Calculated properties

r2SCAN+rVV10 gives the reaction WCl5 → WCl4* + Cl* (dissociative adsorption) on bare Re(0001) (1.05 nm² cell) a R(W-Cl) in the transition-state geometry, bond broken of 2.56 Å and a lower bound on the TS imaginary frequency of 36 cm^-1.